{"compound": "Ag2 Ge1 O6 Te1", "space_group": "No. 146", "method": "PBEsol", "remark": "without LO-TO splitting", "highest Γ-point phonon frequency [cm^-1]": 641}
{"compound": "Co1 Ga1 Mn2", "space_group": "No. 99", "system": "lattice fixed to that of Mn₂CoAl", "method": "r2SCAN", "average DOS within approximately ±0.2 eV of the Fermi level [states/eV per atom]": 0.566, "average Fermi velocity [10⁵ m/s]": 3.218, "electron spin polarization in an energy window around EF [%]": -24.22}
{"compound": "B3 N2 P1", "space_group": "No. 44", "system": "+2.4% biaxial strain parallel to (100)", "method": "evGW0@r²SCAN", "computed bandgap energy [eV]": 1.59}
{"compound": "Ge1 N2 Sr1", "space_group": "No. 122", "method": "GW (G0W0@HSE06)", "computed lowest direct band-gap energy E_dir [eV]": 4.325}
{"compound": "ordered Ta₁.₅Nb₁.₅Pt", "space_group": "No. 25", "method": "LDA", "mean atomic volume [Å^3/atom]": 16.7}
{"compound": "LaGaZn", "space_group": "C2/m", "method": "HSE06", "computed bandgap energy [eV]": 0.00}
{"compound": "ScTaO4", "space_group": "Cmc21", "method": "PBEsol", "computed bandgap energy [eV]": 3.47}
{"compound": "As1 B4 P3", "space_group": "No. 8", "method": "MS-B86bl", "remark": "doubtful", "electron band mass [m_e]": 0.31}
{"compound": "YNbGe", "space_group": "P4/nmm", "method": "LAK", "average DOS within approximately ±0.2 eV of the Fermi level [states/eV per atom]": 0.983}
{"compound": "Au1 Ga2 Zr1", "space_group": "No. 123", "method": "HSE06", "remark": "without LO-TO splitting", "highest Γ-point phonon frequency [cm^-1]": 224}
{"compound": "ordered Cd₀.₂Zn₀.₈Te", "space_group": "No. 156", "method": "PET-OMat-S (machine-learned potential)", "Hill shear modulus [GPa]": 18.92, "E_Hill [GPa]": 49.17, "elastic stiffness c11 [GPa]": 66.44, "elastic stiffness c12 [GPa]": 31.62, "elastic stiffness c13 [GPa]": 22.25, "elastic stiffness c33 [GPa]": 82.83}
{"compound": "Rb1 Se1", "space_group": "No. 71", "system": "lattice fixed to that of KSe", "method": "HSE06", "computed lowest direct band-gap energy E_dir [eV]": 2.447}
{"compound": "NaRhTe2", "space_group": "R-3m", "method": "r2SCAN", "density ρ [g/cm^3]": 6.249, "mean distance to the closest neighbouring atom [Å]": 2.826, "unit-cell parameter a [Å]": 4.038, "lattice parameter c [Å]": 21.51, "mean bond length between the Na site and its 6 nearest neighbours [Å]": 3.237}
{"compound": "Li1 S1 Se1 Y1", "space_group": "No. 160", "method": "r2SCAN", "formation energy [eV/atom]": -2.06}
{"compound": "As2 Co2 Sr1", "space_group": "No. 139", "method": "HSE06", "remark": "doubtful: it relaxed to a cell whose proportions differ from the given one's by over 8%", "average DOS within approximately ±0.2 eV of the Fermi level [states/eV per atom]": 0.313, "electron spin polarization in an energy window around EF [%]": 9.79, "highest spin magnetic moment among all atomic sites [μ_B]": 1.109}
{"compound": "Al1 Mn1 Os1", "space_group": "No. 129", "system": "uniaxial strain ∥ [100]: +2%, transverse dimensions constant", "method": "HSE06", "frequency of the lowest Γ-point optical mode (negative values denote imaginary frequencies) [cm^-1]": 122.5}